{"compound": "amorphous InGaZnO4 (cooled at 270 K/ps)", "system": "O atom (bonded to 3 In and 1 Ga; 3.32 Å from the defect) at interstitial H (charge -1; as H on metal; nearest metals In at 1.8 Å, In at 1.9 Å, In at 2.6 Å, Zn at 3.2 Å and In at 3.6 Å)", "method": "r2SCAN meta-GGA", "remark": "not checked against measurements; a learned potential made the glass; usually not the lowest form at this charge; without the cell's charged background, about 0.2 eV higher per unit of positive charge; with the core hole its sign may differ", "initial-state contribution to the O 1s binding energy shift from the average over O atoms in the defect-free film [eV]": 0.52, "initial-state O 1s core-level shift (CLS) from the same atom's binding energy in the pristine structure [eV]": 0.07}